one S adatom on the Se-terminated face of free-standing Janus MoSSe monolayer (2H phase) | rev-vdW-DF2 | favored charge state with the Fermi energy at the gap centre: 0.00 e